Simulation summary

alpha-aluminium oxide (R-3c), Ge–H complex (Ge_Al–H_i), q = -1, S = 1/2, approximately C3 symmetry | DD-PBE0 on HSE06 geometries | total aluminum spin population 0.01 electrons | total germanium spin population 0.48 electrons | total hydrogen spin population 0.06 electrons | total oxygen spin population 0.46 electrons